First-principles data

At the r2SCAN on HSE06 geometries level, the Ga-vacancy pair (GaAl–VN) in wurtzite AlN (P6$_3$mc) (charge -2, spin 1/2, about Cs symmetry, nucleus: Al with 4 N at 1.88 to 1.91 Å, 3.32 Å from the atom with the most spin, mean of 2 alike) (remark: the isotropic part lacks core polarization) shows an isotropic ²⁷Al hyperfine coupling a of 15.7 MHz and an axial ²⁷Al hyperfine coupling b (A∥ = a + 2b) of 1.05 MHz.
According to PBEsol on HSE06 geometries, Hf on Al's site next to Mg on Al's site in theta-Al2O3 (C2/m) (charge +1, spin 1/2, on the Al site with 6 O at a mean 1.93 Å and the Al site with 6 O at a mean 1.93 Å, about C1 symmetry, nucleus: Al with 6 O at 1.87 to 1.96 Å, 1.96 Å from the atom with the most spin) (remark: HSE06, which gave the structure, may spread the hole too far; the isotropic part lacks core polarization) has an isotropic ²⁷Al hyperfine coupling a of -10.5 MHz and an axial ²⁷Al hyperfine coupling b (A∥ = a + 2b) of 0.47 MHz.